Calculated properties

Al3GaS2Se4 in Cm by MACE-MPA-0 (machine-learned potential) => volume per atom 28 Å3/atom